Simulation summary

compound  symmetry  case  theory  remark  result
Hf1 O6 Sn2 Ti1  #107  -  DFT-PBEsol  without LO-TO splitting  highest optical phonon frequency at Γ 817 cm⁻¹
LaIn2Sn  P4/mmm  +1.5% biaxial strain in the (110) plane  DFT-PBE  -  cell volume per atom 28.2 Å3/atom
As7 Ga3 In4  #160  -3% biaxial strain in the (0001) plane  SevenNet-l3i5+D3(BJ) (machine-learned potential)  -  total energy per atom referenced to zero strain 15.71 meV per atom; mean in-plane normal stress in the tension-positive convention -3.266 GPa
Ge1 O3 S1  #11  -  DFT-PBEsol  -  E_f -1.15 eV/atom
As2 Cu3 I2 Ta1  #35  -  PET-MAD-S 1.6 (machine-learned potential)  -  cell volume per atom 25.4 Å3/atom
CdI2  -  sheet  CHGNet 0.3.0 (machine-learned potential)  without LO-TO splitting  highest optical phonon frequency at Γ 110 cm⁻¹
Bi2 S3 Sb2 Se1 Te2  -  two-dimensional crystal  DFT-PBE  doubtful  ionization energy 5.77 eV
O7 Te1 Zr4  #25  -  DFT-r2SCAN  -  calculated Eg (direct) 0.439 eV
zirconium ditelluride  #164  -  PBE+D3(BJ)  -  cell volume per atom 28.4 Å3/atom
Cd1 Se1 Te1 Zn1  #156  on the lattice of MgZnSeTe  DFT-PBEsol  doubtful  average high-frequency dielectric constant 8.285; zero-frequency electronic refractive index (directional average) 2.878
WO2  P42/mnm  on the lattice of CrO2  DFT (LDA)  -  density of states N(E) averaged over approximately EF ± 0.2 eV 0.558 states/eV per atom
Cu1 Li1 O6 Pt2  #155  -  DFT-r2SCAN  -  total magnetic moment per atom 0.20 μB per atom